DFT results

Q: What does r²SCAN give for KVF6 [R-3]?
A: The energy of formation is -3.1 eV per atom.

Q: What does r²SCAN give for orthorhombic Gd₂Zr₂O₇ [Ama2, no. 40]?
A: The energy of formation is -3.7 eV per atom.

Task: estimate the r²SCAN result for rhombohedral Mg₂TaB₄ [R3̄m, no. 166].
Answer: energy of formation -0.4 eV per atom

Task: estimate the PBEsol result for trigonal Ni₂In₂Ga [P3̄m1, no. 164].
Answer: energy of formation -0.3 eV per atom

Q: What does HSE06 give for monoclinic Ca₅InGe₉O₂₄ [Cm, no. 8]?
A: The energy of formation is -2.1 eV per atom.

Q: What does r²SCAN give for BaGeN2 [C2/c]?
A: The energy of formation is -0.5 eV per atom.

Q: What does vdW-DF-cx give for cubic NaBa₂TcO₆ [Fm3̄m, no. 225]?
A: The energy of formation is -2.3 eV per atom.

Task: estimate the r²SCAN result for orthorhombic TiAlSi [Fdd2, no. 43].
Answer: energy of formation -0.4 eV per atom

Task: estimate the B3LYP result for triclinic BeCd₇SnSi₇As₁₂P₄ [P1, no. 1].
Answer: energy of formation -0.2 eV per atom

Task: estimate the r²SCAN result for rhombohedral PbSn(BO₃)₂ [R3̄, no. 148].
Answer: energy of formation -2.1 eV per atom

Task: estimate the r²SCAN+rVV10 result for hexagonal W₃MoSe₈ [P6̄m2, no. 187].
Answer: energy of formation -0.6 eV per atom

Task: estimate the r²SCAN+rVV10 result for BaCuInS3 [Pmn21].
Answer: energy of formation -1.2 eV per atom

Task: estimate the r²SCAN result for ThNiGe [P4/nmm].
Answer: energy of formation -0.7 eV per atom

Task: estimate the r²SCAN+rVV10 result for triclinic PtSnSbS₄Cl₃ [P1̄, no. 2].
Answer: energy of formation -0.7 eV per atom

Task: estimate the r²SCAN result for Co3Ge2S2 [R-3m].
Answer: energy of formation -0.2 eV per atom

Q: What does r²SCAN give for orthorhombic Ho₂ScRu₂Si₃ [Cmcm, no. 63]?
A: The energy of formation is -0.9 eV per atom.